Simulation summary

According to r2SCAN+rVV10, TlGa₂UBr₈ (space group P2/m, no. 10) has a formation enthalpy of -1.01 eV per atom.
According to r2SCAN shifted to the HSE06 gap, Ag2S (space group Cmcm) has a calculated absorption onset relative to the band gap of 0.18 eV, a threshold energy for direct absorption of 10 per micrometer of 2.81 eV, a linear absorption coefficient (direct transitions, 589 nm) of 0.00 per μm and a η_max of an ideal 0.5 μm thick solar cell (direct transitions only) of 14.2 %.
According to r2SCAN+U, geigerite (Mn₅(HAsO₄)₂(AsO₄)₂·10H₂O) has a Weiss temperature of -27 K.
At the r2SCAN+rVV10 level, Bi₆MnSe₁₀ (space group R3̄m, no. 166) shows a shortest Mn–Se bond length of 2.76 angstrom and a shortest Bi–Se bond length of 2.84 angstrom.